{"formula": "TiSnO2", "sg": "#36", "xc": "r2SCAN+U+rVV10", "cell volume per atom [A^3/atom]": 14.9}
{"formula": "Cs2ZnSn", "sg": "P3121", "xc": "r2SCAN", "cell volume per atom [A^3/atom]": 45.1}
{"formula": "Cs2BaTe2", "sg": "Ibam", "xc": "r2SCAN+rVV10", "cell volume per atom [A^3/atom]": 55.9}
{"formula": "SrSn2Se5", "sg": "#15", "xc": "r2SCAN", "cell volume per atom [A^3/atom]": 28.6}
{"formula": "CaVO2", "sg": "Fd-3m", "xc": "r2SCAN", "cell volume per atom [A^3/atom]": 11.5}
{"formula": "Fe3Ga2", "sg": "I4/mmm", "xc": "r2SCAN", "cell volume per atom [A^3/atom]": 12.7}
{"formula": "ZnBe2Te3", "sg": "#194", "xc": "r2SCAN+rVV10", "cell volume per atom [A^3/atom]": 27.1}
{"formula": "MgB10H8", "sg": "C2/c", "xc": "r2SCAN", "cell volume per atom [A^3/atom]": 13.7}
{"formula": "Ta5N3", "sg": "#36", "xc": "r2SCAN", "cell volume per atom [A^3/atom]": 12.8}
{"formula": "CaSnP2", "sg": "#122", "xc": "r2SCAN+rVV10", "cell volume per atom [A^3/atom]": 26.2}
{"formula": "Ga3AlO6", "sg": "P63/mcm", "xc": "r2SCAN", "cell volume per atom [A^3/atom]": 10.3}
{"formula": "Pb5(PO4)2(P2O7)", "sg": "#166", "xc": "r2SCANh", "cell volume per atom [A^3/atom]": 14.2}
{"formula": "Rb2NiSe3", "sg": "#63", "xc": "r2SCAN", "cell volume per atom [A^3/atom]": 30.1}
{"formula": "TiSn2O4", "sg": "#135", "xc": "r2SCAN", "cell volume per atom [A^3/atom]": 15.4}
{"formula": "CuRh2O3", "sg": "#156", "xc": "r2SCAN+U", "cell volume per atom [A^3/atom]": 11.9}
{"formula": "Li4Ga3AlGe4", "sg": "#115", "xc": "PBEsol", "cell volume per atom [A^3/atom]": 17.5}
{"formula": "Hg2Zn3Te5", "sg": "#154", "xc": "r2SCAN+rVV10", "cell volume per atom [A^3/atom]": 27.5}
{"formula": "NiC", "sg": "P4/mbm", "xc": "r2SCAN", "cell volume per atom [A^3/atom]": 9.2}
{"formula": "SrRh2Se4", "sg": "#13", "xc": "r2SCAN", "cell volume per atom [A^3/atom]": 22.6}
{"formula": "CaCuSnS2", "sg": "P21/m", "xc": "r2SCAN", "cell volume per atom [A^3/atom]": 21.2}
{"formula": "Sc4B", "sg": "R-3m", "xc": "r2SCAN", "cell volume per atom [A^3/atom]": 20.2}
{"formula": "Cu2HfO5", "sg": "C2/m", "xc": "r2SCAN", "cell volume per atom [A^3/atom]": 14.4}
{"formula": "Mg2Ta2O7", "sg": "#2", "case": "ISPIN = 1", "xc": "r2SCAN", "cell volume per atom [A^3/atom]": 11.3}
{"formula": "Ba2Mn3CuAs3Te", "sg": "#129", "xc": "r2SCAN", "cell volume per atom [A^3/atom]": 24.2}